amorphous InGaZnO4, In atom (bonded to 6 O; 3.28 Å from the defect) at interstitial H (charge -1; as a hydroxyl; nearest metals Ga at 2.5 Å, Ga at 2.5 Å, Zn at 2.6 Å, Zn at 3.0 Å and In at 3.3 Å) | r2SCAN meta-GGA (remark: not checked against measurements; a learned potential made the glass; it may ionize in a larger cell; metals trap two of the electrons, and in HSE06 such forms are almost never as stable as charge +1; includes a lasting rearrangement of the glass; without the cell's charged background, about 0.2 eV higher per unit of positive charge; with the core hole its sign may differ) | initial-state In 1s binding-energy shift (relative to its element's mean in the defect-free film) 0.36 eV | initial-state In 1s binding-energy shift (relative to the same atom without the defect) 0.39 eV